First-principles data

Calculations on a surface Ti atom (bonded to H and 9 Ti, and to O of the adsorbate; level with the adsorbate-free surface's top heavy atom) beside reacted MeOH (split into CH3O (on Ti) and H (on Ti)) on clean Ti(0001) surface (coverage 0.84 per nm²) with PBEsol ΔSCF on r²SCAN+rVV10 geometries (remark: its lab check passed, but had no case like this; other products may be lower) yield a Ti 2p3/2 core-level binding energy relative to EF (calibrated against one experimental peak) of 453.84 eV and a Ti 2p3/2 binding energy shift relative to the substrate peak of 0.11 eV.
Calculations on the F_i-V_Ge complex in diamond-cubic Ge [No. 227] (at the measured lattice, charge -1, spin 1, about Cs symmetry, nucleus: Ge with 4 Ge at 2.45 to 2.50 Å, 2.5 Å from the atom with the most spin, mean of 2 alike) with PBEsol on HSE06 geometries (remark: the ground state is unsure; probably depends on the cell's size; not a gapped ground state in this method; the isotropic part lacks core polarization) yield a ⁷³Ge isotropic HF parameter a of -6.81 MHz and an anisotropic ⁷³Ge hyperfine coupling constant b (A∥ = a + 2b) of -0.56 MHz.
Calculations on N2H4 on Ru(10-15) with 8.9 preadsorbed O atoms per nm² (1.35 nm² cell) with RPBE//rev-vdW-DF2 (remark: the same calculation in rev-vdW-DF2 missed its lab check on clean surfaces; the layer rearranges into a higher form than its reference, and a lower one may exist; the search may have missed a lower arrangement of the layer) yield an adsorption energy E_ads (negative = bound) of -1.14 eV and a change in adsorption energy relative to the clean surface (positive = weaker binding) of 0.05 eV.
With r²SCAN+rVV10, we obtain for one He atom in amorphous CaMgSi2O6 (at one cell's bottleneck, in a ring of 1 Ca, 2 Mg, 3 Si and 6 O atoms, centred 1.65 Å from the nearest atom of the undisturbed glass, closest contact He to Ca 2.12 Å, at the transition state) (remark: a learned potential made the glass; bonds of the glass change) a net charge on the He atom by Bader partitioning of -0.03 e, a largest atomic displacement u_max (glass atoms only) of 0.70 Å and a strain energy E_strain of the host glass of 0.29 eV.
Calculations on Nb on Hf's site in monoclinic HfO2 [P21/c] (charge 0, spin 1/2, about C1 symmetry, nucleus: Nb with 7 O at 2.00 to 2.26 Å, part of the defect and with the most spin) with r²SCAN on HSE06 geometries yield a spin-up minus spin-down electron count in the atom's Voronoi cell of 0.752 electrons.
With LAK on r²SCAN geometries, we obtain for Ge-doped MgZnO2 (Pmc2₁) with 3.12% of the Mg sites replaced by Ge (6.6×10²⁰ cm⁻³) (ordered alloy, periodic array of neutral dopants, at the undoped r2SCAN lattice, no spin-orbit coupling) (remark: not checked against measurements; other states lie between the host-like edges) a theoretical gap between occupied and unoccupied bands of the doped supercell at the sampled k-points of 1.545 eV.
Calculations on Te_O in alpha-Al2O3 (net spin 0 μB at charge +4 and 1 μB at charge +3) with HISS (remark: it has rearranged away from the named sites; one charge is never the lowest (negative U); an unsure charge correction) yield a mass-weighted structural difference ΔQ = (Σ mi ΔR_i²)^½ between charge states +4 and +3 of 3.01 amu^½ Å and a maximum ionic displacement between the +4 and +3 charge states of 0.23 Å.
Calculations on the bimolecular gas-phase abstraction step CF3 + Si(CH3)4 → CHF3 + Si(CH2)(CH3)3 with CCSD(T)//ωB97X-D3(BJ) yield a molar reaction enthalpy ΔrH at T = 298 K of -24.3 kJ mol⁻¹.
Calculations on a Si dangling bond back-bonded to three Si atoms near the HfO2/Si(001) interface (0.6 Å into the Si from interface 1, the upper (001) face of Si against HfO2, total charge 0, reaction: Si• + HCl → Si-Cl + H) with r²SCAN+rVV10 (remark: one path at one site in one model; the bonds that change differ from those named; the released atom ends up bonded, not free; more than one step, with one saddle converged; not checked against measurements) yield a transition-state energy relative to the isolated neutral dangling bond and gas-phase HCl of 0.78 eV.
With HSE06, we obtain for interstitial C near SiO2 on the (0001)/(000-1) faces of 4H-SiC, model 3 (0.6 Å into the amorphous SiO2 from interface 2, the C face, (000-1), of 4H-SiC against SiO2, bonded to 1 C + 1 O at charge +2, bonded to 1 C + 1 H + 1 O + 1 Si at charge -2) (remark: one site in one model) a total spin magnetization in charge state +2 of 0.00 μB, a length of the shortest bond formed by the C atom, with O, charge state +2 of 1.135 Å and an IAO-based partial atomic charge on C at total charge +2 of 0.53 e.
With r²SCAN+rVV10, we obtain for the band of the bend of OH bonded to Si (mixed with the Si-O stretch of OH bonded to Si; the 4th highest in wavenumber of 4 such; one mode per cell) at the reacting site after the step O-Ru(C5H5)* + HCOOH → O-Ru(O2CH)* + CpH (earlier: RuCp2 binds at O-H and loses Cp as CpH) on OH-terminated α-cristobalite SiO2(101) with 4.9 single Si-OH groups per nm² (1.6 nm² cell) (remark: the product may have lower forms) a fraction of the band's vibrational character from the assigned motion of 66 %.
Calculations on an O atom (bonded to 2 In and 1 Ga at 1.87 to 2.03 Å) in amorphous phase of In-Ga-Zn-O with 3:1:1 cation stoichiometry (defect-free, quenched sample 7) with r2SCAN (remark: such values missed their lab check; a learned potential made the glass) yield a ¹⁷O quadrupolar coupling constant C_Q of 5.36 MHz and an asymmetry ηQ of the quadrupole coupling tensor of 0.10.
With PBEsol on HSE06 geometries, we obtain for the Y_Zr-Nb_Zr complex in baddeleyite (ZrO2) (charge -1, spin 1/2, about C1 symmetry, nucleus: O with 3 Zr at 2.16 to 2.27 Å and 1 Nb at 2.17 Å, 2.17 Å from the atom with the most spin) an isotropic ¹⁷O hyperfine constant A_iso of 1.80 MHz, a ¹⁷O dipolar hyperfine coupling T (A∥ = a_iso + 2T) of -2.90 MHz, a ¹⁷O quadrupole coupling constant of -0.95 MHz and a spin-up minus spin-down electron count in the atom's Voronoi cell of 0.028 electrons.
Calculations on a Ga atom (neighbours O at 1.82, 1.87 and 1.89 Å; H at 1.58 Å; nearest metal Zn at 2.86 Å; 1.58 Å from the defect) at an O vacancy with one H 2.0 Å away (charge 0; as H on metal; the missing O was bonded to 2 Ga and 1 Zn; the metals nearest to the vacant site are Ga at 1.6 Å, Zn at 2.1 Å, Ga at 2.3 Å, Ga at 3.1 Å and Zn at 3.1 Å) in amorphous In-Ga-Zn oxide (In:Ga:Zn = 1:2:1) with LAK on r²SCAN geometries (remark: not checked against measurements; a learned potential made the glass; the isotropic part lacks core polarization; this form is never the stable one in HSE06) yield a ⁶⁹Ga isotropic hyperfine coupling constant of 59.5 MHz, a principal ⁶⁹Ga hyperfine coupling constant of smallest magnitude of 53.2 MHz, a ⁶⁹Ga hyperfine coupling Ayy (intermediate-magnitude principal value) of 53.6 MHz and a ⁶⁹Ga hyperfine coupling Azz (largest-magnitude principal value) of 71.8 MHz.
With r²SCAN+rVV10, we obtain for a neutral S atom on As's site in clean GaAs(001) beta2(2x4) (2.55 nm² cell) (remark: this method missed its lab check; the reference has a trapped carrier, so it depends on that one's depth) a segregation energy from the seventh atomic layer to the top atomic layer, negative if favourable of -0.44 eV, a segregation energy from the seventh atomic layer to the third atomic layer (a fourfold site) (negative if favourable) of -0.47 eV and a segregation energy from the seventh atomic layer to the fifth atomic layer, negative if favourable of -0.25 eV.
With r2SCAN, we obtain for an O atom (bonded to 2 In and 1 Zn; 3.02 Å from the defect) at an O vacancy (charge +2; the missing O was bonded to 2 In and 2 Zn; nearest metals Zn at 2.2 Å, In at 2.5 Å, In at 2.6 Å, Zn at 2.7 Å and Zn at 3.1 Å) in amorphous InZnO_x (In/Zn = 1/2) (remark: such values missed their lab check; a learned potential made the glass) a ¹⁷O quadrupolar coupling constant C_Q of 4.38 MHz and an asymmetry ηQ of the quadrupole coupling tensor of 0.46.
Calculations on the step Al(N(CH3)2)3* ⟶ Al(N(CH3)2)2* + N(CH3)2* over Al-terminated RuAl(100) bearing 5.0 × 10¹⁴ Cl atoms cm⁻² (1.61 nm² cell) with harmonic transition-state theory on r²SCAN+rVV10//rev-vdW-DF2 (remark: the same calculation in rev-vdW-DF2 missed its lab check on clean surfaces' barriers; the layer rearranges into a higher form than its reference, and a lower one may exist; may be too fast, as any rise to the separated fragments isn't counted) yield a 200 °C forward rate constant, log10(k/s⁻¹) of -4.5, a 300 °C forward rate constant, log10(k/s⁻¹) of -1.5 and a 400 °C forward rate constant, log10(k/s⁻¹) of 0.7.
Calculations on an ordered monolayer of the phosphonic acid C11H26NO3P (R-PO(OH)2 → RPO3H* + ½ H2, R = 11-aminoundecyl) on bare Ag(111) surface with rev-vdW-DF2 (remark: this kind of calculation missed its lab check) yield a coverage Γ of lowest E per molecule (tested at 3.47, 3.97 and 4.63) of 3.97 molecules/nm².
Calculations on wurtzite AlN with Mg on 16.7% of the cation sites and Sn on 16.7% of the cation sites (stress-free, one quasi-random Al32Mg8Sn8N48 cell) with HSE06 on r²SCAN+rVV10 geometries (remark: this method missed its lab check) yield a theoretical VBM–CBM gap (counting any defect levels) of 2.72 eV.
With RPBE on r²SCAN geometries, we obtain for Ga on Ir's site in amorphous Ir45Ta55 (mean over sites) (remark: not checked against measurements; a learned potential made the glass; only 2 sites gave a value) a substitution energy with bulk Ga and bulk Ir as reference states of 0.54 eV.
With HISS, we obtain for the C_i-Sn_Si complex in diamond cubic Si [No. 227] (net spin 0 μB at charge 0 and 1 μB at charge -1) (remark: this method missed its lab check) an acceptor ionization energy (0/−) of 1.30 eV and a (0/−) charge transition level below the CBM of 0.12 eV.
With rev-vdW-DF2, we obtain for an adsorbed tin cluster of 5 atoms on clean GaAs(110) (lowest form found, unreacted with the surface) (remark: the same calculation in r2SCAN+rVV10 missed its lab check; the flat form isn't level) an average adatom–adatom binding energy per atom of the cluster, isolated-adatom reference (positive = attractive) of 0.40 eV, an E_detach (one atom to an isolated adatom) of 0.75 eV and an energy required to break up into separate 3- and 2-atom clusters on the surface of 0.94 eV.
Calculations on the neutral complex [Fe(C5H7O2)(OH)(H2O)2] in water (distorted trigonal bipyramidal, quintet, ligand bound by 2 carbonyl O; ligand, in any protonation state: acetylacetonate) with B3LYP-D4/C-PCM with no outer waters yield a shortest bond length from Fe to the ligand's carbonyl O of 2.022 Å, a longest bond length from Fe to the ligand's carbonyl O of 2.084 Å, a Fe–OH bond length of 1.932 Å, a shortest iron–water bond length of 2.169 Å and a maximum Fe–O distance to coordinated water of 2.287 Å.
Calculations on a freestanding Hf0.5Zr0.5O2 membrane with (001) faces and 6 cation layers, derived from the tetragonal P42/nmc polymorph (indexed on a 3.6 × 3.6 × 5.2 Å cell, Hf and Zr in alternate planes, with 2 × (O replaced by NH) on each face per 26 Å² cell) with HSE06 on r²SCAN+rVV10 geometries (remark: not checked against measurements; the bare film is only metastable; it may have no barrier to the lower form; sensitive to the arrangement of H; only metastable) yield a ΔIP vs. bare film (bulk VBM reference, mean of both surfaces) of -1.84 eV.